First-principles data

amorphous SiO2 with 2.1 OSiMe3 and 2.1 OH per nm², C atom (in C2H4O2; bonded to 3 H and C) of reacted acetic acid (turned into C3H7O2 (with CH3 from the slab, on Si)), surface coverage 0.69 nm⁻² by r2SCAN+rVV10 (remark: one small patch, and a learned potential made the glass; the surface is metastable, as it has a lower form; other products may be lower) => C-H bond distance 1.09 angstrom, interatomic distance between bonded C atoms 1.52 angstrom, height along the surface normal, measured from the adsorbate-free slab's topmost heavy atom 1.5 angstrom